Compound; Symmetry; Case; Theory; Remark; Result
stannite Cu2S4SnZn; -; substitutional Ca impurity at the Zn site (Ca_Zn), on 1 of 4 sublattice sites; WC; doubtful; theoretical max. energy gap near EF 0.222 eV
InLaRh; P31m; neutral La-on-In antisite defect (La_In), supercell of 27 atoms; HSE06; -; density of states within about 0.4 eV of the Fermi energy 0.582 states/eV per atom
CuIn2Ni2(11-20) slab; P3m1; 8.4 Å thick film; r²SCAN+rVV10; -; density of states within about 0.2 eV of the Fermi energy 0.593 states/eV per atom
AuPt2(0001) slab; P-3m1; 7.0 Å thick film; WC; doubtful; density of states within about 0.2 eV of the Fermi energy 1.428 states/eV per atom
La4N2O3; C2/m; -; r²SCAN+rVV10; -; theoretical lowest direct band-gap energy E_dir 1.972 eV
CuGe2MnY; I-4m2; neutral Ge-on-Mn antisite defect (Ge_Mn), supercell of 25 atoms; r²SCAN; -; "density of states within about 0.4 eV of the Fermi energy 0.375 states/eV per atom; spin polarisation near the Fermi level -33.47 %; net spin magnetic moment per cell 13.58 μ_B; largest on-site spin moment 3.526 μ_B"
F3KSn(10-11) slab; R-3; 21.4 Å thick film; GGA-PBEsol; -; surface energy γ 0.26 J m-2
BiInMg2(100) slab; Pmmn; 10.6 Å thick film; LDA; -; theoretical band-gap energy 0.00 eV
FeMnO6Sr2; P4/mmm; neutral Sr vacancy (V_Sr), 40-site supercell, all Δμ = 0 relative to the elemental phases; HSE06; doubtful: it includes the strain energy of another functional's geometry; formation energy E_f 10.02 eV
IrPdV14; Pm-3m; -; MACE-MPA-0 (machine-learned potential); -; volume 13.5 Å3/atom
Al3Ga2IrSc3; -; (10-10) slab, around 12 Å in thickness, indices relative to the ordered structure's axes, outermost Ga exchanged for Sn; GGA-PBEsol; doubtful: the average over energy may be far from the value at the Fermi level itself, and can even change the other way; density of states within about 0.2 eV of the Fermi energy 0.689 states/eV per atom
Pt3Se10SnZr; P3m1; substitutional Br impurity at the Se site (Br_Se) (site 7 of 10), on 1 of 30 sublattice sites; r²SCAN+D3(BJ); -; "lattice parameter a 3.760 Å; c lattice constant 28.12 Å; avg. dopant–NN distance (3 neighbors) 2.684 Å; relative variation of the volume per atom 0.424 %"